Simulation summary

With r2SCAN+rVV10, we obtain for tetragonal Cs2Ca2InCl7 (space group I4/mmm) a m*_DOS (electrons) of 1.3 m0, a CB effective density of states at 300 K of 3.6e+19 cm⁻³, a splitting between the lowest and second-lowest conduction bands of 0.47 eV, an effective hole mass of 2.4 m0, a hole DOS effective mass of 4.3 m0 and a VB effective density of states at 300 K of 2.3e+20 cm⁻³.

With r2SCAN meta-GGA, we obtain for C10H17NO (space group P-1) an electronic band gap at the r2SCAN level without SOC of 3.41 eV.

Calculations on tetragonal YPtB4 (space group I4/mmm) with r2SCAN meta-GGA yield a mean Bader basin volume V_Bader of Y of 13.6 Å3, a mean Bader basin volume V_Bader of Pt of 18.3 Å3 and a mean Bader basin volume V_Bader of B of 8.7 Å3.

Calculations on tetragonal Y2AuAl (space group P4/mmm) with r2SCAN meta-GGA yield an Y 4d projected DOS at the Fermi level (states/eV per Y atom) of 0.60, an Au 5d projected DOS at the Fermi level (states/eV per Au atom) of 0.092 and an Al 3p projected DOS at the Fermi level (states/eV per Al atom) of 0.30.

Calculations on orthorhombic TiVO4 (space group Cmmm) with r2SCAN+U yield a K_0 of 250 GPa.

Calculations on monoclinic Ag2SiS3 (space group P21/c) with r2SCAN meta-GGA yield a mean Bader basin volume V_Bader of Ag of 20.4 Å3, a mean Bader basin volume V_Bader of Si of 6.0 Å3 and a mean Bader basin volume V_Bader of S of 27.4 Å3.

With r2SCAN meta-GGA, we obtain for Sb-121 Mossbauer data on cubic CaAu2Sb (space group Fm-3m) a Sb isomer shift relative to InSb of -1.90 mm/s and a nuclear quadrupole coupling constant of antimony of 0.00 mm/s.

Calculations on orthorhombic Cu5Ge2 (space group Cmcm) with r2SCAN meta-GGA yield a shear modulus of 25.5 GPa, a Young's modulus of 71.7 GPa, a Poisson's ratio σ of 0.41, a density of 8.29 g cm⁻³, a bulk modulus (K) of 125 GPa and an A_U of 1.9.

Calculations on orthorhombic Ti3W2O12 (space group Pbcn) with r2SCAN meta-GGA yield a shear modulus of 31.6 GPa, a Young's modulus of 80.9 GPa, a Poisson's ratio σ of 0.28, a density of 4.18 g cm⁻³, a bulk modulus (K) of 56.8 GPa and an A_U of 0.49.

Calculations on tetragonal NaLaNb2O7 (space group I-4m2) with r2SCAN meta-GGA yield an electronic band gap at the r2SCAN level without SOC of 2.07 eV.

Calculations on Li2ReH9 (space group Cm) with r2SCAN meta-GGA yield an energy above hull (E_hull) of 0.0 meV per atom, a cohesive energy of 2.90 eV per atom, a density of 3.55 g cm⁻³ and an energy of formation including the spin-orbit interaction of -0.246 eV per atom.

Calculations on triclinic SiO2 (space group P-1) with r2SCAN meta-GGA yield a theoretical E_g of 6.59 eV. In experiments on SiO2 (amorphous, fused silica), the band gap is 9.0 eV (298 K).

With r2SCAN+rVV10, we obtain for monoclinic Rb3NaU2S6 (space group C2/m) an atomic volume of 27.7 Å³/atom.

Calculations on hexagonal Y3MnInS7 (space group P63) with r2SCAN meta-GGA yield a shear modulus of 33.3 GPa, a Young's modulus of 83.4 GPa, a Poisson's ratio σ of 0.25, a density of 4.22 g cm⁻³, a bulk modulus (K) of 55.9 GPa and an A_U of 0.01.

Calculations on tetragonal V3Cr2Ni (space group P4/mmm) with r2SCAN meta-GGA yield an average QTAIM charge of V of 0.62 e, an average QTAIM charge of Cr of -0.41 e and an average QTAIM charge of Ni of -1.04 e.

Calculations on monoclinic TlIF4 (space group C2/c) with r2SCAN with spin–orbit coupling yield a valence-band spin splitting of 0.00 meV, a valence-band spin-splitting strength α_v of 0.00 eV Å, a conduction-band spin splitting Δ_c of 0.00 meV and a spin-splitting coefficient α_CB of 0.00 eV Å.

With r2SCAN meta-GGA, we obtain for cubic FeRuRhGe (space group F-43m) an average QTAIM charge of Fe of 0.72 e, an average QTAIM charge of Ru of -0.45 e, an average QTAIM charge of Rh of -0.58 e and an average QTAIM charge of Ge of 0.30 e.

With r2SCAN meta-GGA, we obtain for Sr4ZrTi3O12 (space group P4/mmm) a shortest Ti–O bond length of 1.92 Å, a shortest Zr–O bond length of 1.99 Å and a shortest Sr–O bond length of 2.75 Å.

With r2SCAN shifted to the HSE06 gap, we obtain for orthorhombic AuGaS2 (space group Fdd2) a long-wavelength refractive index of 2.58, a high-frequency relative permittivity of 6.66, a refractive index at 589 nm of 2.76, a double refraction at long wavelengths of 0.327, a birefringence at a wavelength of 589 nm of 0.396 and an Abbe number of 11.

With r2SCAN meta-GGA, we obtain for orthorhombic BaMnO2Se (space group Cmcm) an average QTAIM charge of Ba of 1.56 e, an average QTAIM charge of Mn of 1.71 e, an average QTAIM charge of O of -1.17 e and an average QTAIM charge of Se of -0.93 e.

With r2SCAN meta-GGA, we obtain for YbAg3P2S8 (space group C2/c) a shortest P–S bond length of 2.03 Å, a shortest Ag–S bond length of 2.54 Å and a shortest Yb–S bond length of 2.78 Å.

Calculations on triclinic Ag4HgCl7 (space group P-1) with r2SCAN+rVV10 yield a net magnetization of 0.00 μ_B/atom.

Calculations on tetragonal CaRh2Si2 (space group I4/mmm) with r2SCAN meta-GGA yield an ε_2 at 3 eV excluding the intraband (Drude) term of 11 and an ε_2 at 5 eV excluding the intraband (Drude) term of 5.6.

Calculations on tetragonal Mg2RhIn (space group I-4m2) with r2SCAN meta-GGA yield an atomic volume of 17.5 Å³/atom.